tantalum tungsten molybdenum arsenide (TaWMoAs3) (R3, rhombohedral), with the lattice vectors of TaWMoP3 / r2SCAN meta-GGA / mean NN distance 2.474 angstrom / mean As-site bond distance (CN = 6) 2.480 angstrom
CoInSn4 (P4/mmm), on the lattice of CoAuSn4 / DFT (PBEsol) / directionally averaged bare plasma frequency 5.372 eV / basal-plane Drude plasma energy ħω_p 5.612 eV / Drude plasma energy ħω_p along the c axis 4.856 eV / ⟨ρλ⟩ (orientational average) 11.71 10⁻¹⁶ Ω m² / (ρλ)_ab 10.78 10⁻¹⁶ Ω m² / ρ0 × λ (∥ c) 14.16 10⁻¹⁶ Ω m²